First-principles data

When TiWC2 [P-6m2] is calculated with r2SCAN, the total magnetic moment per atom is 0.0 μ_B/atom.
When I3 In1 V1 [Cmcm] is calculated with r²SCAN+rVV10, the formation energy is -0.7 eV/atom.
When B1 Fe4 Pt4 Rh1 [P1] is calculated with r2SCAN, the formation energy is -0.2 eV/atom.
When BaZr12C9O6 [C2/m] is calculated with r2SCAN, the density is 5.82 g/cc, the energy relative to competing phases is 49 meV/atom, the cohesion energy is 7.44 eV/atom and the density of states at the Fermi level is 0.09 per eV per atom.
We ran r2SCAN on Co21 Mn15 Zn2 [P-1] and found that its maximum local moment m_max is 3.19 μB, its magnetization is 2.11 T, its magnitude of the spin polarisation P at the Fermi energy is 28 % and its FM stabilisation energy against the most favourable competing order is 14 meV per magnetic atom.
We ran r2SCAN on the (103) surface of MgCdZn2Te4 [I-42m] and found that its surface formation energy is 0.4 J/m2.
When Ba3 O6 Y2 [Cmce] is calculated with HSE06, the calculated direct gap E_g^dir is 4.03 eV.
We ran HSE06 on a neutral O vacancy in TlBa2NbO6 [R-3] (O-rich) and found that its defect formation enthalpy ΔH_f is 2.3 eV.